Simulation summary

| crystal | system | method | remark | transition level above valence band of Si (-1/-2) [eV] |
|---|---|---|---|---|
| Pt_Si–H complex near the Si(001)/Si4O5N2 interface | d_int = 3.4 Å (in Si, from interface #1) | DFT (r2SCAN) | one site in one model; one charge is only metastable; not checked against measurements | 1.09 |